First-principles data

With DFT-HSE06, we obtain for Nb on Zr's site in monoclinic ZrO2 (P21/c) (charge -1, spin 1, about C1 symmetry, nucleus: Zr with 7 O at 2.05 to 2.29 Å, 3.43 Å from the atom with the most spin) (remark: hardly checked against measurements for such a metal; the isotropic part lacks core polarization) a b(⁹¹Zr) (axial hf coupling, A∥ = a + 2b) of 0.18 MHz.